Relaxed structures from a DFT study of H2 adsorbed on Mo(110) precovered with 3.6 PF3 per nm²

They can include metastable forms and reference structures, such as a clean host or a free molecule. Learned potentials proposed many of the starting structures, and made any amorphous part.

A slab (F12H2Mo64P4), relaxed in rev-vdW-DF2 with the first 32 atoms held:
82
Lattice="10.9074 0 0 -3.6358 10.2836 0 0 0 25" pbc="T T F"
Mo 0 0 6
Mo 2.727 0 6
Mo 5.454 0 6
Mo 8.181 0 6
Mo -0.909 2.571 6
Mo 1.818 2.571 6
Mo 4.545 2.571 6
Mo 7.272 2.571 6
Mo -1.818 5.142 6
Mo 0.909 5.142 6
Mo 3.636 5.142 6
Mo 6.363 5.142 6
Mo -2.727 7.713 6
Mo 0 7.713 6
Mo 2.727 7.713 6
Mo 5.454 7.713 6
Mo 0.909 1.285 8.226
Mo 3.636 1.285 8.226
Mo 6.363 1.285 8.226
Mo 9.089 1.285 8.226
Mo 0 3.856 8.226
Mo 2.727 3.856 8.226
Mo 5.454 3.856 8.226
Mo 8.181 3.856 8.226
Mo -0.909 6.427 8.226
Mo 1.818 6.427 8.226
Mo 4.545 6.427 8.226
Mo 7.272 6.427 8.226
Mo -1.818 8.998 8.226
Mo 0.909 8.998 8.226
Mo 3.636 8.998 8.226
Mo 6.363 8.998 8.226
Mo 0.014 0.014 10.44
Mo 5.461 0.001 10.422
Mo 7.271 2.568 10.423
Mo -1.808 5.158 10.441
Mo 3.648 5.154 10.441
Mo 1.813 2.561 10.456
Mo 4.544 2.574 10.489
Mo 9.994 2.572 10.479
Mo 0.923 5.139 10.478
Mo 6.373 5.136 10.477
Mo -0.017 7.701 10.457
Mo 2.715 7.721 10.485
Mo 5.439 7.701 10.451
Mo 8.165 7.724 10.483
Mo -0.908 10.277 10.483
Mo 4.549 10.281 10.489
Mo 0.906 1.281 12.634
Mo 3.645 1.288 12.606
Mo 6.365 1.274 12.631
Mo 9.092 1.287 12.612
Mo -0.015 3.868 12.607
Mo 5.437 3.864 12.618
Mo -0.908 6.407 12.588
Mo 1.817 6.407 12.617
Mo 4.531 6.389 12.588
Mo 7.26 6.421 12.617
Mo -1.845 8.998 12.641
Mo 0.9 8.971 12.65
Mo 3.615 8.976 12.646
Mo 2.687 3.803 12.7
Mo 8.191 3.872 12.65
Mo 6.34 8.969 12.655
H 6.646 1.07 14.51
H 5.902 1.499 14.475
P 2.088 3.044 14.822
P 0.204 8.874 14.878
P 5.788 8.882 14.934
F 1.205 1.639 15.013
P 8.226 3.98 15.011
F -1.405 9.018 15.182
F 4.223 8.893 15.365
F 1.152 3.876 15.812
F 6.859 3.963 15.828
F 8.878 5.224 15.752
F 0.386 7.577 15.778
F 6.179 7.639 15.842
F 3.159 2.637 15.928
F 8.947 2.848 15.863
F 6.243 10.012 15.944
F 0.651 9.927 15.976

A slab (F12H2Mo64P4), relaxed in rev-vdW-DF2 with the first 32 atoms held:
82
Lattice="10.9074 0 0 -3.6358 10.2836 0 0 0 25" pbc="T T F"
Mo 0 0 6
Mo 2.727 0 6
Mo 5.454 0 6
Mo 8.181 0 6
Mo -0.909 2.571 6
Mo 1.818 2.571 6
Mo 4.545 2.571 6
Mo 7.272 2.571 6
Mo -1.818 5.142 6
Mo 0.909 5.142 6
Mo 3.636 5.142 6
Mo 6.363 5.142 6
Mo -2.727 7.713 6
Mo 0 7.713 6
Mo 2.727 7.713 6
Mo 5.454 7.713 6
Mo 0.909 1.285 8.226
Mo 3.636 1.285 8.226
Mo 6.363 1.285 8.226
Mo 9.089 1.285 8.226
Mo 0 3.856 8.226
Mo 2.727 3.856 8.226
Mo 5.454 3.856 8.226
Mo 8.181 3.856 8.226
Mo -0.909 6.427 8.226
Mo 1.818 6.427 8.226
Mo 4.545 6.427 8.226
Mo 7.272 6.427 8.226
Mo -1.818 8.998 8.226
Mo 0.909 8.998 8.226
Mo 3.636 8.998 8.226
Mo 6.363 8.998 8.226
Mo 8.2 0.014 10.445
Mo 4.54 2.552 10.45
Mo 9.08 5.123 10.447
Mo 6.371 5.156 10.446
Mo 0.002 7.732 10.444
Mo 7.265 10.274 10.421
Mo 2.72 0.002 10.485
Mo -0.904 2.569 10.477
Mo 1.83 2.586 10.46
Mo 7.267 2.574 10.479
Mo 0.903 5.145 10.472
Mo 3.642 5.139 10.471
Mo -2.727 7.714 10.485
Mo 2.714 7.699 10.46
Mo 5.441 7.708 10.464
Mo 1.825 10.282 10.484
Mo 0.9 1.31 12.643
Mo 3.67 1.288 12.627
Mo 6.382 1.296 12.62
Mo 9.089 1.29 12.615
Mo -0.004 3.857 12.635
Mo 2.708 3.881 12.6
Mo 8.185 3.855 12.608
Mo 1.831 6.405 12.596
Mo 4.541 6.424 12.618
Mo 7.27 6.419 12.605
Mo -1.815 8.989 12.617
Mo 0.875 8.991 12.629
Mo 5.466 3.865 12.652
Mo -0.916 6.412 12.651
Mo 3.628 8.972 12.657
Mo 6.368 9.012 12.653
H 6.71 8.635 14.504
H 6.125 9.259 14.54
P 1.605 1.294 14.868
P 2.867 9.025 14.863
P 5.321 4.082 14.998
P -0.903 6.269 15.007
F 3.232 1.249 15.132
F 1.239 9.049 15.123
F 3.896 4.2 15.704
F 5.996 5.316 15.742
F -1.671 5.095 15.755
F 0.472 6.127 15.796
F 1.27 0.132 15.896
F 1.347 2.5 15.865
F -1.481 7.462 15.886
F 3.142 7.847 15.889
F 3.179 10.219 15.862
F 5.891 2.949 15.951

A slab (F12H2Mo64P4), relaxed in rev-vdW-DF2 with the first 32 atoms held:
82
Lattice="10.9074 0 0 -3.6358 10.2836 0 0 0 25" pbc="T T F"
Mo 0 0 6
Mo 2.727 0 6
Mo 5.454 0 6
Mo 8.181 0 6
Mo -0.909 2.571 6
Mo 1.818 2.571 6
Mo 4.545 2.571 6
Mo 7.272 2.571 6
Mo -1.818 5.142 6
Mo 0.909 5.142 6
Mo 3.636 5.142 6
Mo 6.363 5.142 6
Mo -2.727 7.713 6
Mo 0 7.713 6
Mo 2.727 7.713 6
Mo 5.454 7.713 6
Mo 0.909 1.285 8.226
Mo 3.636 1.285 8.226
Mo 6.363 1.285 8.226
Mo 9.089 1.285 8.226
Mo 0 3.856 8.226
Mo 2.727 3.856 8.226
Mo 5.454 3.856 8.226
Mo 8.181 3.856 8.226
Mo -0.909 6.427 8.226
Mo 1.818 6.427 8.226
Mo 4.545 6.427 8.226
Mo 7.272 6.427 8.226
Mo -1.818 8.998 8.226
Mo 0.909 8.998 8.226
Mo 3.636 8.998 8.226
Mo 6.363 8.998 8.226
Mo 5.456 0.025 10.439
Mo -0.902 2.582 10.42
Mo 1.8 2.557 10.45
Mo -2.712 7.732 10.443
Mo 10.899 0.002 10.481
Mo 4.534 2.575 10.48
Mo 7.28 2.569 10.476
Mo 0.927 5.145 10.473
Mo 6.358 5.125 10.451
Mo 9.089 5.14 10.482
Mo 3.639 5.162 10.463
Mo 0 7.696 10.454
Mo 2.719 7.713 10.478
Mo 5.465 7.707 10.475
Mo -0.902 10.282 10.479
Mo 4.533 10.27 10.455
Mo 0.894 1.275 12.607
Mo 3.62 1.259 12.632
Mo 6.322 1.284 12.621
Mo 9.092 1.269 12.65
Mo 5.492 3.85 12.61
Mo 8.176 3.864 12.619
Mo -0.933 6.432 12.601
Mo 4.515 6.455 12.618
Mo -1.821 8.984 12.602
Mo 0.891 8.994 12.649
Mo 3.66 8.987 12.585
Mo 6.363 9.009 12.625
Mo -0.007 3.841 12.653
Mo 2.729 3.856 12.658
Mo 1.823 6.408 12.658
Mo 7.276 6.415 12.656
H 0.257 3.639 14.543
H -0.356 4.233 14.502
P 3.496 3.4 14.809
P 8.342 1.366 14.855
P 6.602 6.694 14.874
P 1.108 8.307 14.864
F 6.707 1.34 15.085
F 1.643 6.759 15.115
F 5.06 3.701 15.175
F 5.002 6.575 15.206
F 3.511 1.906 15.417
F 6.812 8.054 15.676
F 8.589 2.6 15.829
F 8.629 0.232 15.925
F -0.117 8.165 15.867
F 2.118 8.957 15.9
F 7.06 5.724 16.041
F 2.91 4.093 16.108

A slab (F12H2Mo64P4), relaxed in rev-vdW-DF2 with the first 32 atoms held:
82
Lattice="10.9074 0 0 -3.6358 10.2836 0 0 0 25" pbc="T T F"
Mo 0 0 6
Mo 2.727 0 6
Mo 5.454 0 6
Mo 8.181 0 6
Mo -0.909 2.571 6
Mo 1.818 2.571 6
Mo 4.545 2.571 6
Mo 7.272 2.571 6
Mo -1.818 5.142 6
Mo 0.909 5.142 6
Mo 3.636 5.142 6
Mo 6.363 5.142 6
Mo -2.727 7.713 6
Mo 0 7.713 6
Mo 2.727 7.713 6
Mo 5.454 7.713 6
Mo 0.909 1.285 8.226
Mo 3.636 1.285 8.226
Mo 6.363 1.285 8.226
Mo 9.089 1.285 8.226
Mo 0 3.856 8.226
Mo 2.727 3.856 8.226
Mo 5.454 3.856 8.226
Mo 8.181 3.856 8.226
Mo -0.909 6.427 8.226
Mo 1.818 6.427 8.226
Mo 4.545 6.427 8.226
Mo 7.272 6.427 8.226
Mo -1.818 8.998 8.226
Mo 0.909 8.998 8.226
Mo 3.636 8.998 8.226
Mo 6.363 8.998 8.226
Mo 5.459 0.019 10.449
Mo -0.903 2.581 10.421
Mo 1.798 2.558 10.445
Mo 6.361 5.122 10.444
Mo -2.717 7.731 10.447
Mo -0.008 7.698 10.446
Mo 10.902 0.002 10.477
Mo 4.538 2.572 10.485
Mo 7.278 2.569 10.485
Mo -1.818 5.141 10.485
Mo 0.922 5.147 10.464
Mo 3.648 5.156 10.46
Mo 2.721 7.715 10.471
Mo 5.46 7.71 10.471
Mo -0.904 10.281 10.479
Mo 4.532 10.269 10.459
Mo 0.909 1.28 12.614
Mo 3.616 1.274 12.619
Mo 6.328 1.281 12.628
Mo 9.097 1.261 12.643
Mo 5.487 3.862 12.628
Mo 8.177 3.865 12.618
Mo -0.907 6.435 12.606
Mo 1.821 6.431 12.619
Mo 4.532 6.449 12.596
Mo -1.824 9 12.607
Mo 3.653 8.973 12.598
Mo 6.365 8.998 12.634
Mo -0.007 3.84 12.654
Mo 2.734 3.884 12.657
Mo 7.279 6.441 12.65
Mo 0.896 8.986 12.652
H 0.233 3.591 14.54
H -0.358 4.208 14.505
P 8.383 1.26 14.865
P 3.493 3.835 14.863
P 7.248 6.593 15.006
P 0.979 8.767 15.001
F 6.755 1.314 15.125
F 5.12 3.808 15.125
F 0.278 7.533 15.724
F 2.382 8.643 15.746
F 5.864 6.716 15.783
F 7.989 7.784 15.755
F 8.628 0.042 15.851
F 8.723 2.409 15.906
F 3.175 2.646 15.865
F 3.218 5.018 15.884
F 7.84 5.415 15.895
F 0.385 9.9 15.94

A slab (F12H2Mo64P4), relaxed in rev-vdW-DF2 with the first 32 atoms held:
82
Lattice="10.9074 0 0 -3.6358 10.2836 0 0 0 25" pbc="T T F"
Mo 0 0 6
Mo 2.727 0 6
Mo 5.454 0 6
Mo 8.181 0 6
Mo -0.909 2.571 6
Mo 1.818 2.571 6
Mo 4.545 2.571 6
Mo 7.272 2.571 6
Mo -1.818 5.142 6
Mo 0.909 5.142 6
Mo 3.636 5.142 6
Mo 6.363 5.142 6
Mo -2.727 7.713 6
Mo 0 7.713 6
Mo 2.727 7.713 6
Mo 5.454 7.713 6
Mo 0.909 1.285 8.226
Mo 3.636 1.285 8.226
Mo 6.363 1.285 8.226
Mo 9.089 1.285 8.226
Mo 0 3.856 8.226
Mo 2.727 3.856 8.226
Mo 5.454 3.856 8.226
Mo 8.181 3.856 8.226
Mo -0.909 6.427 8.226
Mo 1.818 6.427 8.226
Mo 4.545 6.427 8.226
Mo 7.272 6.427 8.226
Mo -1.818 8.998 8.226
Mo 0.909 8.998 8.226
Mo 3.636 8.998 8.226
Mo 6.363 8.998 8.226
Mo 8.198 0.015 10.45
Mo 4.543 2.546 10.44
Mo 9.074 5.122 10.443
Mo 7.265 10.273 10.421
Mo 2.718 0.002 10.476
Mo -0.9 2.569 10.481
Mo 1.83 2.584 10.455
Mo 7.265 2.572 10.479
Mo 0.898 5.147 10.476
Mo 3.644 5.141 10.478
Mo 6.363 5.159 10.453
Mo -2.726 7.714 10.483
Mo 0.005 7.729 10.451
Mo 2.724 7.692 10.463
Mo 5.436 7.71 10.473
Mo 1.828 10.28 10.479
Mo 3.676 1.286 12.621
Mo 6.378 1.312 12.632
Mo 9.104 1.295 12.608
Mo -0.001 3.845 12.625
Mo 2.701 3.867 12.585
Mo 5.47 3.859 12.65
Mo 8.182 3.871 12.602
Mo 1.849 6.4 12.618
Mo 7.295 6.421 12.601
Mo -1.813 8.989 12.619
Mo 0.871 9.004 12.61
Mo 0.905 1.3 12.65
Mo -0.914 6.439 12.657
Mo 4.54 6.446 12.656
Mo 3.633 8.999 12.659
Mo 6.368 9.012 12.652
H 6.713 8.611 14.5
H 6.103 9.209 14.543
P 2.865 9.451 14.81
P 1.655 1.174 14.854
P 5.214 4.536 14.863
P -0.228 6.15 14.87
F 3.29 1.225 15.085
F 4.721 6.099 15.11
F 1.373 6.279 15.195
F 1.3 9.151 15.174
F 6.487 0.659 15.423
F -0.421 4.781 15.662
F -2.204 10.198 15.803
F 1.346 2.278 15.948
F 4.153 3.914 15.866
F 6.412 4.631 15.902
F -0.687 7.106 16.047
F 3.449 8.752 16.107

A slab (F12H2Mo64P4), relaxed in rev-vdW-DF2 with the first 32 atoms held:
82
Lattice="10.9074 0 0 -3.6358 10.2836 0 0 0 25" pbc="T T F"
Mo 0 0 6
Mo 2.727 0 6
Mo 5.454 0 6
Mo 8.181 0 6
Mo -0.909 2.571 6
Mo 1.818 2.571 6
Mo 4.545 2.571 6
Mo 7.272 2.571 6
Mo -1.818 5.142 6
Mo 0.909 5.142 6
Mo 3.636 5.142 6
Mo 6.363 5.142 6
Mo -2.727 7.713 6
Mo 0 7.713 6
Mo 2.727 7.713 6
Mo 5.454 7.713 6
Mo 0.909 1.285 8.226
Mo 3.636 1.285 8.226
Mo 6.363 1.285 8.226
Mo 9.089 1.285 8.226
Mo 0 3.856 8.226
Mo 2.727 3.856 8.226
Mo 5.454 3.856 8.226
Mo 8.181 3.856 8.226
Mo -0.909 6.427 8.226
Mo 1.818 6.427 8.226
Mo 4.545 6.427 8.226
Mo 7.272 6.427 8.226
Mo -1.818 8.998 8.226
Mo 0.909 8.998 8.226
Mo 3.636 8.998 8.226
Mo 6.363 8.998 8.226
Mo -0.898 2.591 10.439
Mo 1.807 2.551 10.439
Mo -2.716 7.733 10.439
Mo -0.011 7.693 10.439
Mo 5.461 0.015 10.455
Mo 10.899 0.003 10.48
Mo 4.536 2.573 10.477
Mo 7.28 2.569 10.477
Mo 0.917 5.139 10.48
Mo 6.356 5.127 10.455
Mo 9.081 5.145 10.481
Mo 3.643 5.157 10.456
Mo 2.718 7.715 10.477
Mo 5.463 7.711 10.477
Mo -0.9 10.28 10.481
Mo 4.537 10.269 10.456
Mo 0.896 1.301 12.602
Mo 3.621 1.266 12.622
Mo 6.324 1.3 12.614
Mo 0.013 3.841 12.602
Mo 5.492 3.842 12.614
Mo 8.195 3.876 12.622
Mo -0.922 6.443 12.602
Mo 1.803 6.408 12.622
Mo 4.507 6.443 12.614
Mo -1.805 8.983 12.602
Mo 3.674 8.983 12.614
Mo 6.377 9.017 12.622
Mo 9.104 1.28 12.657
Mo 2.712 3.862 12.657
Mo 7.285 6.423 12.657
Mo 0.896 9.003 12.657
P 8.362 1.628 14.837
P 3.455 3.515 14.838
P 6.553 6.769 14.843
P 1.627 8.661 14.844
F 6.756 1.409 15.121
F 5.06 3.734 15.122
F 4.952 6.56 15.142
F 3.229 8.867 15.141
F 3.387 2.092 15.564
F 8.428 3.052 15.563
F 1.539 7.244 15.578
F 6.636 8.191 15.571
F 8.836 0.775 16.083
F 2.979 4.37 16.081
F 7.035 5.91 16.082
F 1.148 9.528 16.079
H 5.722 2.184 17.859
H 6.034 2.863 17.928

A slab (F12H2Mo64P4), relaxed in rev-vdW-DF2 with the first 32 atoms held:
82
Lattice="10.9074 0 0 -3.6358 10.2836 0 0 0 25" pbc="T T F"
Mo 0 0 6
Mo 2.727 0 6
Mo 5.454 0 6
Mo 8.181 0 6
Mo -0.909 2.571 6
Mo 1.818 2.571 6
Mo 4.545 2.571 6
Mo 7.272 2.571 6
Mo -1.818 5.142 6
Mo 0.909 5.142 6
Mo 3.636 5.142 6
Mo 6.363 5.142 6
Mo -2.727 7.713 6
Mo 0 7.713 6
Mo 2.727 7.713 6
Mo 5.454 7.713 6
Mo 0.909 1.285 8.226
Mo 3.636 1.285 8.226
Mo 6.363 1.285 8.226
Mo 9.089 1.285 8.226
Mo 0 3.856 8.226
Mo 2.727 3.856 8.226
Mo 5.454 3.856 8.226
Mo 8.181 3.856 8.226
Mo -0.909 6.427 8.226
Mo 1.818 6.427 8.226
Mo 4.545 6.427 8.226
Mo 7.272 6.427 8.226
Mo -1.818 8.998 8.226
Mo 0.909 8.998 8.226
Mo 3.636 8.998 8.226
Mo 6.363 8.998 8.226
Mo 4.537 2.558 10.44
Mo 9.989 2.558 10.435
Mo 2.71 7.701 10.434
Mo 8.165 7.704 10.434
Mo 2.743 0.01 10.452
Mo 8.196 0.011 10.452
Mo 1.803 2.574 10.481
Mo 7.258 2.576 10.479
Mo -1.816 5.141 10.481
Mo 0.913 5.148 10.452
Mo 3.639 5.138 10.484
Mo 6.367 5.153 10.452
Mo -0.003 7.721 10.484
Mo 5.45 7.722 10.485
Mo -3.62 10.276 10.483
Mo 1.833 10.274 10.485
Mo 0.917 1.306 12.614
Mo 3.652 1.325 12.583
Mo 6.37 1.304 12.614
Mo 9.103 1.323 12.58
Mo 8.205 3.848 12.601
Mo 2.747 3.85 12.604
Mo -0.922 6.425 12.589
Mo 1.821 6.429 12.63
Mo 4.528 6.431 12.597
Mo 7.27 6.437 12.632
Mo 0.935 9.006 12.64
Mo 6.388 9 12.644
Mo 0.03 3.909 12.697
Mo 5.497 3.909 12.699
Mo -1.805 9.035 12.656
Mo 3.654 9.035 12.658
P 0.635 4.65 14.824
P 6.023 4.739 14.813
P -1.083 9.119 14.879
P 4.361 9.196 14.879
F 7.066 6.035 15
F 1.448 6.091 15.024
F 0.53 8.972 15.164
F 5.957 8.982 15.2
F 7.878 0.256 15.724
F 2.388 0.129 15.788
F 1.626 3.844 15.778
F 4.929 5.366 15.789
F 6.757 3.869 15.926
F -0.44 4.966 15.954
F -1.52 8.059 15.968
F 3.852 8.214 16.009
H 3.873 2.484 17.432
H 4.597 2.489 17.63

A slab (F12H2Mo64P4), relaxed in rev-vdW-DF2 with the first 32 atoms held:
82
Lattice="10.9074 0 0 -3.6358 10.2836 0 0 0 25" pbc="T T F"
Mo 0 0 6
Mo 2.727 0 6
Mo 5.454 0 6
Mo 8.181 0 6
Mo -0.909 2.571 6
Mo 1.818 2.571 6
Mo 4.545 2.571 6
Mo 7.272 2.571 6
Mo -1.818 5.142 6
Mo 0.909 5.142 6
Mo 3.636 5.142 6
Mo 6.363 5.142 6
Mo -2.727 7.713 6
Mo 0 7.713 6
Mo 2.727 7.713 6
Mo 5.454 7.713 6
Mo 0.909 1.285 8.226
Mo 3.636 1.285 8.226
Mo 6.363 1.285 8.226
Mo 9.089 1.285 8.226
Mo 0 3.856 8.226
Mo 2.727 3.856 8.226
Mo 5.454 3.856 8.226
Mo 8.181 3.856 8.226
Mo -0.909 6.427 8.226
Mo 1.818 6.427 8.226
Mo 4.545 6.427 8.226
Mo 7.272 6.427 8.226
Mo -1.818 8.998 8.226
Mo 0.909 8.998 8.226
Mo 3.636 8.998 8.226
Mo 6.363 8.998 8.226
Mo 0.006 0.012 10.442
Mo 5.469 0.015 10.435
Mo -1.81 5.162 10.435
Mo 3.645 5.159 10.444
Mo 1.812 2.562 10.452
Mo 4.534 2.583 10.479
Mo 7.268 2.556 10.451
Mo 9.993 2.57 10.481
Mo 0.922 5.133 10.473
Mo 6.372 5.134 10.487
Mo -0.009 7.706 10.45
Mo 2.718 7.72 10.479
Mo 5.445 7.696 10.46
Mo 8.165 7.722 10.484
Mo -0.908 10.274 10.49
Mo 4.56 10.276 10.479
Mo 0.898 1.283 12.626
Mo 3.657 1.281 12.601
Mo 6.346 1.269 12.58
Mo 9.091 1.26 12.639
Mo 5.439 3.843 12.612
Mo -0.005 3.874 12.601
Mo -0.909 6.406 12.575
Mo 1.806 6.408 12.61
Mo 4.515 6.402 12.602
Mo 7.296 6.395 12.64
Mo -1.837 8.998 12.628
Mo 3.618 9.002 12.625
Mo 2.685 3.8 12.697
Mo 8.159 3.837 12.657
Mo 0.915 8.971 12.668
Mo 6.303 8.95 12.659
P 2.167 2.976 14.813
P 6.171 8.032 14.795
P 8.301 3.122 14.879
P 0.167 8.824 14.874
F 1.164 1.647 14.997
F 9.006 1.669 15.168
F 7.182 6.796 15.192
F -1.443 9.026 15.154
F 4.867 7.26 15.354
F 0.268 7.489 15.732
F 3.267 2.393 15.809
F 7.016 2.822 15.765
F 1.392 3.826 15.913
F 9.116 3.905 15.986
F 0.63 9.815 16.017
F 6.449 8.863 16.116
H 3.239 10.098 17.004
H 3.955 9.888 17.094
